DFT results

the interface between Ni(001) and AlF3(01−12) was studied in r2SCAN+rVV10, where its interfacial distance equals 1.77 angstrom.
P-3m1 TiSe2(0001) on a Fd-3m CoCr2O4(111) substrate was studied in r2SCAN+rVV10, where its d_min (film–substrate) equals 1.94 angstrom and its interface dipole barrier equals 0.24 eV.